First-principles data

Task: estimate the DFT (r2SCAN) result for interstitial H in a-InGaZnO4 cooled at a rate of 270 K ps⁻¹ (independent structural model 5 with 168 atoms) (remark: a learned potential made the glass; not checked against measurements).
Answer: mean energy over all O sites, relative to the most stable form found (charge +1) 0.72 eV and standard deviation of the energy over all O sites (charge +1) 0.42 eV